Computed values

Crystal, System, Functional, Remark, Electron SBH at the interface on the tail side of the polarization vector [eV], Electron barrier Φ_e at the interface with positive bound polarization charge [eV], Hole barrier Φ_h at the interface with negative bound polarization charge [eV], p-type SBH (polarization into the interface) [eV]
short-circuited TiC(111)/GaN(0001)/TiC(111) capacitor with a wurtzite film and Ti-terminated electrodes, "8-cation-layer monodomain film, abrupt interfaces, NaCl-type TiC strained to match", RPBE on r2SCAN+rVV10 geometries, "the same calculation in HSE06 missed its lab check; a band edge is near the Fermi level in r2SCAN+rVV10, so carriers may spill into the film; in GaN, electron barriers came out too high and hole barriers too low", -0.06, 0.78, 2.07, 1.23